Computed values

| crystal | symmetry | theory | result |
|---|---|---|---|
| NaCu3TiS4 | P-43m | r2SCAN meta-GGA | average volume per atom 20 Å3/atom |
| Tl2ZnF4 | I4/mmm | r2SCAN meta-GGA | theoretical density 7.79 g/cm³; energy relative to competing phases -2 meV/atom; atomization energy per atom 3.53 eV per atom |